Computed values

rhombohedral Ba2LaRuO6 in R-3, #148, uniaxial [11-20] strain of +2%, laterally clamped by DFT (PBEsol) (remark: not the ground state) -> lowest optical phonon at the zone centre (negative if imaginary) 47.01 cm⁻¹
monoclinic AgAlS2 (silver aluminium sulfide) in C2/c, #15 by hybrid DFT (HSE06) (remark: doubtful: it relaxed to a cell whose proportions differ from the given one's by over 8%) -> lowest optical phonon at the zone centre (negative if imaginary) -25.33 cm⁻¹
trigonal SrEuCu2As2 in P-3m1, #164, keeping the SrCaCu2As2 lattice by DFT (PBEsol) -> lowest optical phonon at the zone centre (negative if imaginary) 90.32 cm⁻¹
orthorhombic CsRbNa2Ti2O6 in Amm2, #38, +1.2% [100] uniaxial strain by DFT (r2SCAN) -> lowest optical phonon at the zone centre (negative if imaginary) 40.57 cm⁻¹, mean electronic relative permittivity 3.312, long-wavelength refractive index (mean over directions) 1.820
cubic W3Mn in Fm-3m, #225 by hybrid DFT (HSE06) -> lowest optical phonon at the zone centre (negative if imaginary) 150.3 cm⁻¹
CsNa2YCl6 in R3 by DFT (r2SCAN) -> lowest optical phonon at the zone centre (negative if imaginary) 38.41 cm⁻¹, mean electronic relative permittivity 2.538, long-wavelength refractive index (mean over directions) 1.593, birefringence (extraordinary less ordinary index) -0.007
hexagonal MoPt in P-6m2, #187 by DFT (r2SCAN) -> lowest optical phonon at the zone centre (negative if imaginary) 147.3 cm⁻¹, resistivity from phonons at 300 K (in the basal plane) 10.61 μΩ cm, resistivity from phonons at 300 K (along c) 14.43 μΩ cm, electron-phonon coupling constant λ 0.714, electrons' mean free path at 300 K 7.002 nm
monoclinic NaIn2GaBr4 in P2/m, #10, keeping the NaIn2GaI4 lattice by DFT (PBEsol) -> lowest optical phonon at the zone centre (negative if imaginary) -44.08 cm⁻¹, mean electronic relative permittivity 4.775, long-wavelength refractive index (mean over directions) 2.185